Computed values

MnCu8 [I4/mmm] was studied in r2SCAN, where its formation energy equals 0.00 eV/atom.
Tc3Ni [P63/mmc] was studied in r2SCAN, where its density equals 11.11 g/cm³, its energy above competing phases equals -63 meV/atom, its cohesive energy equals 5.97 eV/atom and its states at Fermi level equals 0.51 per eV per atom.
Cu3Mo2O9 [P21/m] was studied in r2SCAN, where its density equals 4.42 g/cm³, its energy above competing phases equals 17 meV/atom and its cohesive energy equals 4.97 eV/atom.
Within r2SCAN, NbFe [R-3m] is found to have a volume of 14.8 Å³/atom.